First-principles data

H-terminated Ge(100)-(2×1), one H per dimer atom, after substituting Cl for 1.6 H per nm², 1.28 nm² surface cell
functional: RPBE//r²SCAN+rVV10
remark: r2SCAN+rVV10 missed its lab check on level shifts
vacuum potential energy step change from the unmodified surface, relative to the deep-slab potential: 0.57 eV

interstitial Ti in amorphous Al₂O₃, total cell charge 0, mean over cells of the lowest-energy site
functional: r2SCAN meta-GGA
remark: this method missed its lab check; a learned potential made the glass; charge or spin leaves the guest in some cells
NN distance around Ti: 2.03 Å

amorphous indium zinc oxide with an atomic In:Zn ratio of 2:1, In atom (bonded to 6 O; to 5 O without the defect; 3.36 Å from the defect) at an O vacancy with one H 3.7 Å away (charge -1; as H on metal; the missing O was bonded to 1 In and 2 Zn; the metals nearest to the vacant site are Zn at 1.7 Å, In at 1.8 Å, Zn at 1.8 Å, Zn at 3.0 Å and In at 3.4 Å)
functional: HSE06 on r²SCAN geometries
remark: such values missed their lab check, which had only other elements; a learned potential made the glass; it may ionize in a larger cell; metals trap two of the electrons, and in HSE06 such forms are almost never as stable as charge +1
nuclear quadrupole interaction constant C_Q(¹¹⁵In): -180 MHz

4H-SiC in P63mc, Ga on Si's site next to Mg on Si's site, 4H polytype, charge 0, spin 3/2, on the hexagonal site of Si and the quasi-cubic site of Si, about Cs symmetry, nucleus: Si with 4 C at 1.86 to 1.88 Å, 3.89 Å from the atom with the most spin, mean of 2 alike
functional: r²SCAN on HSE06 geometries
remark: the isotropic part lacks core polarization
²⁹Si isotropic hyperfine coupling constant: 8.66 MHz
anisotropic part b of the silicon-29 hyperfine interaction (where A∥ = a + 2b): -0.32 MHz

substitutional hydrogen on an oxygen site, H_O, in amorphous indium gallium zinc oxide (In:Ga:Zn = 2:1:2), site-averaged
functional: HSE06 (relaxed in HSE06) + transition-state theory with r²SCAN prefactors
remark: a learned potential made the glass; not checked against measurements; in r2SCAN it would probably ionise first at some sites
common logarithm of the jump frequency in s⁻¹, lowest-barrier step from H on a metal to a hydroxyl group, charge +1, 100 °C: -2.4
common logarithm of the jump frequency in s⁻¹, lowest-barrier step from H on a metal to a hydroxyl group, charge +1, 250 °C: 2.0

V_Si near the SiO₂/Si₀.₅Ge₀.₅(001) interface (Si₀.₅Ge₀.₅ strain-relaxed), in Si₀.₅Ge₀.₅, 3.3 Å off interface 2, site with 2 Ge and 2 Si bonds, EF − E_VBM(Si₀.₅Ge₀.₅) = 0, Si as reservoir
functional: r2SCAN meta-GGA
remark: one site in one model; a nearby site is lower; a lower state of another sort isn't counted; not checked against measurements
formation energy of the defect with charge q = -1: 3.38 eV
formation energy of the defect with charge q = -2: 3.97 eV

β-Ga2O3 in C2/m, Na on Ga's site, octahedral Ga site, neutral, 1e20 defects/cm³
functional: HSE06 (partly with r²SCAN force constants) + T-matrix and Boltzmann transport
remark: the same calculation in r2SCAN missed its lab check; rough, as an atom is too loosely held to be harmonic
average phonon-defect scattering rate at 1.5 THz due to the mass difference only: 0.17 ns⁻¹
average phonon-defect scattering rate at 2 THz due to the mass difference only: 0.59 ns⁻¹
average phonon-defect scattering rate at 3 THz due to the mass difference only: 2.5 ns⁻¹
average phonon-defect scattering rate at 4 THz due to the mass difference only: 12 ns⁻¹
average phonon-defect scattering rate at 6 THz due to the mass difference only: 47 ns⁻¹

*SiI₃OCH₃ → *SiI₂OCH₃ + *I on NbSi₂(101̄2) (Si-terminated)
functional: optB88-vdW//rev-vdW-DF2
remark: the same calculation in rev-vdW-DF2 missed its lab check; further bonds break past the saddle
activation energy from the adsorbed reactant: 0.10 eV
Ea,app (from the gas-phase reactant): -0.79 eV

bromellite (BeO), C substitutional on Be (CBe), q = -2, C relaxed off-site to a vacancy–interstitial-like geometry, no electron–phonon scattering, defect density 1e20 cm⁻³
functional: HSE06 (partly with r²SCAN force constants) + T-matrix and Boltzmann transport
remark: the same calculation in r2SCAN missed its lab check on dopants that give free carriers; the defect's scattering is probably a little low
phonon thermal conductivity normal to the c-axis at 300 K: 128 W/mK
c-axis lattice thermal conductivity κL at 300 K: 128 W/mK

the gas-phase ion-pair formation e⁻ + Hf(NMe2)3(SMe) → Hf(NMe2)3⁺ + SMe⁻ + e⁻
functional: B2GP-PLYP-D3(BJ)//ωB97X-D3(BJ)
remark: not checked against measurements
thermochemical reaction threshold ΔE(0 K): 7.63 eV

Ti in P6₃/mmc, (112̄0) cleavage, cut across the 1.47 Å interlayer gap
functional: PBEsol on rescaled r²SCAN geometries
remark: not checked against measurements; may be of another magnetic state; in r2SCAN the structure is unstable, or nearly so, even before it's strained
critical stress σc for rigid cleavage, estimated at the r²SCAN peak-stress opening: 20.7 GPa

reaction of H₃PO₄ with WO₂(OH)–OWO₂OH (model compound for WO₃) that cleaves the W–O linkage in aqueous solution, no extra explicit waters, [etchant] = 1 mol/L, route where the incoming group first coordinates the metal
functional: PBE0-D3(BJ)/SMD//B3LYP-D4
remark: this method missed its lab check; the change with temperature is unreliable; rough, as its top isn't a saddle; the metal has fewer neighbors than in many solids, so may react far more easily than its film; the metal may hold too few waters; ωB97M-V's barriers on metals are below measured ones; forms with a further bridge, which can be much lower, were left out
log₁₀(k_TST/s⁻¹) per bond (80 °C, [etchant] = 1 M): 9.0
log₁₀(k_TST/s⁻¹) per bond (160 °C, [etchant] = 1 M): 9.2

a-In–Ga–Zn–O with cation ratio In:Ga:Zn = 3:1:1, O atom (bonded to 3 In and 1 Zn at 2.06 to 2.26 Å), quenched structure 6, no defects
functional: HSE06 on r²SCAN geometries
remark: such values missed their lab check; a learned potential made the glass
nuclear quadrupole coupling constant C_Q of ¹⁷O: 2.30 MHz

amorphous In-Ga-Zn oxide (In:Ga:Zn = 1:2:1), O atom (bonded to 2 Ga and 1 Zn; 3.98 Å from the defect) at interstitial H (charge +1; as a hydroxyl; nearest metals Ga at 2.4 Å, Zn at 2.6 Å, Ga at 2.7 Å, Ga at 3.3 Å and In at 3.4 Å)
functional: r2SCAN meta-GGA
remark: such values missed their lab check; a learned potential made the glass
nuclear quadrupole coupling constant C_Q of ¹⁷O: 5.24 MHz
quadrupole asymmetry parameter η: 0.59

near-interface O vacancy in HfO₂/GaN(0001), interface 1 between GaN (Ga face, (0001)) and amorphous HfO₂, 0.8 Å into the HfO₂, mixed site with 1 Ga and 2 Hf neighbours
functional: HSE06 hybrid DFT
remark: one site in one model; a metastable level; includes a wider rearrangement of the stack; not converged with the cell's size; this method missed its lab check
(+1/0) charge transition level above the VBM of GaN: 2.01 eV
CTL (+1/0) depth below the GaN CBM: 1.20 eV
thermodynamic transition level ε(+1/0) relative to the valence band maximum of amorphous HfO₂: 3.02 eV
CTL (+1/0) depth below the a-HfO₂ CBM: 2.53 eV

a-Na₂Si₂O₅, one He atom, at one cell's bottleneck, in a ring of 2 Na, 4 Si and 6 O atoms, centred 1.56 Å from the nearest atom of the undisturbed glass, closest contact He to Na 2.22 Å
functional: r²SCAN+rVV10
remark: a learned potential made the glass; bonds of the glass change
length of the activated jump: 4.6 Å
greatest start-to-end displacement of an atom of the glass matrix in the activated hop: 0.4 Å
diffusion barrier of that individual hop from its less stable site, with coarser settings: 0.46 eV
Em of that single hop from its lower-energy site (coarser settings): 0.59 eV

sixfold-coordinated site on GaF₃(011̄2), reaction Ga(acac)3* → Ga vacancy + Ga(acac)3(g) at a top Ga atom (originally bonded to 6 F), 2.01 nm² surface cell
functional: HSE06-D3(BJ)//r²SCAN+rVV10
remark: not checked against measurements; a state may be metastable
etch product desorption energy: 3.25 eV

MgO, Al-B pair (AlMg–BMg), charge +1, spin 1/2, about Cs symmetry, nucleus: Mg with 6 O at 2.04 to 2.12 Å and 1 B at 2.53 Å, 2.53 Å from the atom with the most spin
functional: HSE06 hybrid DFT
remark: the isotropic part lacks core polarization
isotropic part of the ²⁵Mg hyperfine tensor: -3.99 MHz
²⁵Mg axial hyperfine parameter b (A∥ = a + 2b): -0.15 MHz

hydroxyl-covered monoclinic ZrO₂(001) bearing 7.5 μ-OH per nm², etch step *Zr + *OH + HI(g) → *Zr-I + H2O(g) (HI turning OH into H2O), 1.07 nm² surface cell
functional: transition-state theory on rev-vdW-DF2//r²SCAN+rVV10
remark: not checked against measurements; a barrierless path may exist; the products lie above the transition state
base-10 logarithm of the reaction rate in s⁻¹ per unoccupied site, starting from the gaseous reactant at 1 Torr and 600 °C: 4.0
common logarithm of the rate coefficient in s⁻¹ for crossing the barrier from the adsorbed state at 25 °C: 10.7
common logarithm of the rate coefficient in s⁻¹ for crossing the barrier from the adsorbed state at 250 °C: 11.1
common logarithm of the rate coefficient in s⁻¹ for crossing the barrier from the adsorbed state at 600 °C: 11.3

parallel bilayer of MgBr2 on SnSe2 with its upper layer shifted 1/6 of the cell's long diagonal from AbC CaB stacking, strain-matched to a common lattice, stacking letters run upward with anion sites capitalized, AbC AbC falls at 1/3
functional: r²SCAN+rVV10
remark: not checked against measurements
ΔE relative to AbC AbC stacking: 37.17 meV per unit cell
interlayer separation measured between the facing planes of atoms: 3.643 Å
ΔV (top vacuum − bottom vacuum): 70.4 mV

Ru2Al3 in I4/mmm, randomly placed Ru atoms on Al sites, 6.0 per 100 lattice sites, or 10% of the Al sites, begun with parallel moments, atoms at rest, averaged over directions, two spin channels in parallel
functional: PBEsol + Kubo-Greenwood
remark: over 15% unsure, as the sampled cells differ; spin mixing could raise it; some moments ended antiparallel, which may not be the lowest order
residual electrical resistivity: 182 μΩ-cm
residual electrical resistivity normalized by defect concentration: 30 μΩ cm per % of sites

MgZnO₂ in Pmc2₁, Ir substitutional on Zn (IrZn), ordered alloy
functional: DD-RSH-CAM
remark: spin-orbit coupling matters here, and is left out; less sure for a partly filled d or f shell; the host's gap may be too wide
(0/-) CTL above the VBM: 5.51 eV
(0/-) CTL below the CBM: 0.22 eV

beta-Si₃N₄, B-Hf pair (BSi–HfSi), charge 0, spin 1/2, about Cs symmetry, nucleus: Si with 4 N at 1.73 to 1.75 Å, 3.31 Å from the atom with the most spin, mean of 2 alike
functional: HSE06 hybrid DFT
remark: the isotropic part lacks core polarization
²⁹Si isotropic hyperfine coupling constant: 3.63 MHz
anisotropic part b of the silicon-29 hyperfine interaction (where A∥ = a + 2b): -0.43 MHz

gaseous P(NHMe)3, name: tris(methylamino)phosphine
functional: ωB97X-D3(BJ)
zero-point energy: 4.537 eV

cubic diamond (C), substitutional Os (OsC), charge -1, spin 1/2, about C3v symmetry, nucleus: Os with 12 C at 1.82 to 2.59 Å, part of the defect and with the most spin
functional: PBEsol on HSE06 geometries
remark: transition-metal guests' couplings missed their lab check; much of the isotropic part may be the PAW potential's error; the PAW potential made test molecules' isotropic parts too large; the orbital term is left out, and may be large; the isotropic part lacks core polarization
isotropic hyperfine interaction constant for the osmium-189 nucleus: 28.6 MHz

surface reaction cyclo[CH₂CH₂CH₂CH₂CH₂CH₂]* -> cyclo[CH₂CH₂CH₂CH₂CH₂CH]* + H* on the (131) face of C54 TiSi₂, Si/Ti-terminated, in the a < b < c setting
functional: r²SCAN+rVV10//rev-vdW-DF2
remark: not checked against measurements
reaction energy with each species adsorbed separately: 0.24 eV

elementary step RhCl₃* → RhCl₂* + Cl* on H-covered Rh(111) with 11.9 preadsorbed H atoms per nm², surface cell area 1.01 nm²
functional: rev-vdW-DF2
remark: this method missed its lab check on clean surfaces' barriers; the clean surface's value is doubtful
difference in gas-referenced transition-state energy between the covered and clean surfaces (covered − clean): 1.04 eV

alpha-quartz SiO2 in P3221, Mg on Si's site next to S on O's site, in its lowest form at each charge
functional: r2SCAN meta-GGA
remark: not checked against measurements
trace of the relaxation volume tensor for q = -1, EF at the VBM: 25.7 Å^3
relaxation volume for q = -1, EF at the CBM: 10.8 Å^3

CoCl₂* + SiH₃* -> CoCl* + SiH₃Cl* on Co/Si-terminated CoSi₂ (110)
functional: harmonic transition-state theory on optB88-vdW//rev-vdW-DF2
remark: the same calculation in rev-vdW-DF2 missed its lab check on barriers; further bonds break past the saddle
log₁₀(k1/s⁻¹), forward step, per site with θ = 1 for each adsorbed reactant, T = 200 °C: 2.2
log₁₀(k1/s⁻¹), forward step, per site with θ = 1 for each adsorbed reactant, T = 300 °C: 4.1
log₁₀(k1/s⁻¹), forward step, per site with θ = 1 for each adsorbed reactant, T = 400 °C: 5.5
log10(k_rev/s⁻¹) at 300 °C, per site at unit coverages: 3.4

adsorbed ZrF₂ reacting with adsorbed H to give adsorbed ZrF plus adsorbed HF on the ZrSi₂(021) surface (axes c < a < b) terminated by Si
functional: harmonic transition-state theory on r²SCAN+rVV10//rev-vdW-DF2
remark: the same calculation in rev-vdW-DF2 missed its lab check on barriers; the saddle is only one stage's, and another may be higher; DFT didn't follow the whole path
log₁₀(k1/s⁻¹), forward step, per site with θ = 1 for each adsorbed reactant, T = 200 °C: -10.5
log₁₀(k1/s⁻¹), forward step, per site with θ = 1 for each adsorbed reactant, T = 300 °C: -6.2
log₁₀(k1/s⁻¹), forward step, per site with θ = 1 for each adsorbed reactant, T = 400 °C: -3.1
log10(k_rev/s⁻¹) at 300 °C, per site at unit coverages: 11.2

the reaction MoBr4* → MoBr3* + Br* on Si-terminated tetragonal MoSi2(112) precovered with 8.1 Cl per nm², 1.24 nm² cell
functional: harmonic transition-state theory on RPBE//rev-vdW-DF2
remark: the layer has a lower arrangement that the search missed; the saddle has no imaginary mode on a rigid slab; the surface itself rearranges; the layer rearranges into a higher form than its reference, and a lower one may exist; may include a further rebuilding of the surface; may be too fast, as any rise to the separated fragments isn't counted
log10(reaction probability per collision from the gas) at 300 °C, site blocking by the layer ignored: -41.1

amorphous SiO2 on amorphous InGaZnO4, O vacancy (charge +2; 3.2 Å into the amorphous SiO2 from the interface; nearest its centre are O at 2.5 Å, Si at 2.8 Å and O at 3.0 Å) in a stack
functional: PBEsol on HSE06 geometries
remark: atoms' shifts narrowly missed their lab check; one small model of the interface; includes a wider rearrangement of the stack; atoms move off their sites
O 1s ΔBE due to the defect (initial state, single atom, r = 3.2 Å from the defect centre): 0.40 eV
O 1s ΔBE due to the defect (initial state, single atom, r = 3.3 Å from the defect centre): 1.12 eV
Si 2p ΔBE due to the defect (initial state, single atom, r = 3.3 Å from the defect centre): 1.00 eV
O 1s ΔBE due to the defect (initial state, single atom, r = 3.6 Å from the defect centre): 0.67 eV
Si 2p ΔBE due to the defect (initial state, single atom, r = 3.6 Å from the defect centre): 0.87 eV
Si 2p ΔBE due to the defect (initial state, single atom, r = 3.7 Å from the defect centre): 1.30 eV